Simulation summary

Ca6Ge2N in P21/c was studied in r²SCAN, where its quadrupole coupling size (N) equals 0.289 MHz and its highest NQR line (N) equals 0.273 MHz. Within r2SCAN+U, Bi2CuPdO6 in P21/c, #14 is found to have a quadrupole coupling size (Cu) of 81.9 MHz and a highest NQR line (Cu) of 41.1 MHz. KLaS4 in P4/nbm, #125 was studied in r2SCAN+rVV10, where its quadrupole coupling size (La) equals 9.22 MHz, its highest NQR line (La) equals 1.98 MHz, its field gradient Vzz (S) equals 25.8 ×10²¹ V/m², its field gradient's asymmetry (S) equals 0.03, its quadrupole coupling size (S) equals 43.3 MHz and its highest NQR line (S) equals 21.7 MHz. Within r²SCAN, Ca2LaNi in Cmcm, #63 is found to have a quadrupole coupling size (La) of 19.6 MHz, a highest NQR line (La) of 3.78 MHz, a field gradient Vzz (Ni) of -9.18 ×10²¹ V/m², a field gradient's asymmetry (Ni) of 0.39, a quadrupole coupling size (Ni) of 36.0 MHz and a highest NQR line (Ni) of 18.4 MHz. Within r²SCAN, ScAu2Zn2Ga2 in R-3m is found to have a quadrupole coupling size (Zn) of 9.29 MHz, a highest NQR line (Zn) of 2.79 MHz, a field gradient Vzz (Ga) of 12.7 ×10²¹ V/m², a field gradient's asymmetry (Ga) of 0.00, a quadrupole coupling size (Ga) of 52.6 MHz and a highest NQR line (Ga) of 26.3 MHz. CaBiO2F in P21/m was studied in r²SCAN, where its quadrupole coupling size (Bi) equals 622 MHz, its highest NQR line (Bi) equals 103 MHz, its field gradient Vzz (F) equals 1.54 ×10²¹ V/m² and its field gradient's asymmetry (F) equals 0.06. CuScOSe in P4/nmm, #129 was studied in r²SCAN, where its quadrupole coupling size (Sc) equals 23.1 MHz, its highest NQR line (Sc) equals 4.96 MHz, its field gradient Vzz (O) equals 0.47 ×10²¹ V/m², its field gradient's asymmetry (O) equals 0.00, its quadrupole coupling size (O) equals 0.288 MHz and its highest NQR line (O) equals 0.086 MHz. Within r²SCAN, La2NiAl7Ge4 in P-421m, #113 is found to have a quadrupole coupling size (Ni) of 4.12 MHz and a highest NQR line (Ni) of 2.06 MHz.